DFT results

We ran DFT-r2SCAN on an O atom (bonded to 1 In and 2 Ga at 1.86 to 2.14 Å) in amorphous InGaZnO<sub>4</sub> cooled from the melt at 270 K/ps (non-defective cell, melt-quench realization 6) (remark: such values missed their lab check; a learned potential made the glass) and found that its quadrupole coupling C_Q of ¹⁷O is 4.72 MHz and its field-gradient asymmetry η is 0.54.